Computed values

compound	system	theory	remark	result
α-cristobalite SiO2(101) with 2.4 OSiMe3 and 2.4 OH per nm²	etch step (*O)Si(CH3)3 + COF2(g) → (*O)SiF(CH3)2 + CH3(COF)(g) (COF2 replacing CH3), 1.63 nm² cell	ωB97M-V//r²SCAN+rVV10 with a CCSD(T) cluster correction	not checked against measurements	initial-state adsorption energy E_ads (negative values indicate binding) -0.36 eV; ΔE_r from isolated reactants to desorbed products -2.01 eV; reaction energy with products still adsorbed, relative to the separated reactants -2.65 eV
otherwise Br-passivated Si(001)-2×1 surface	reaction SiH3CH3(g) → SiH2CH3* + H* (dissociative adsorption) at the two atoms of one dimer (bare Si and bare Si), 2.36 nm² cell	rev-vdW-DF2//r²SCAN+rVV10	not checked against measurements	binding energy before reaction (negative if bound) -0.71 eV; energy of the product relative to the separated reactants -2.22 eV